amorphous InGaZnO$_{4}$ with a low mass density of 5.53 g cm⁻³, O atom (neighbours Ga at 1.86 Å (which has 4 O), Zn at 1.98 Å (2 O), Zn at 2.01 Å (5 O), In at 2.30 Å (5 O); 3.09 Å from the defect) at an O vacancy (charge +1; the missing O was bonded to 2 In, 1 Ga and 1 Zn; nearest metals Zn at 1.7 Å, Ga at 1.9 Å, In at 2.3 Å, In at 2.7 Å and Zn at 3.8 Å) / HSE06 on r2SCAN geometries (remark: not checked against measurements; a learned potential made the glass; this form is never the stable one in HSE06) / isotropic component of the ¹⁷O hyperfine tensor: -38.5 MHz / ¹⁷O HFC tensor principal value of least magnitude: -27.3 MHz / principal ¹⁷O HFCC (middle in magnitude): -27.5 MHz / oxygen-17 principal hyperfine parameter A of largest magnitude: -60.8 MHz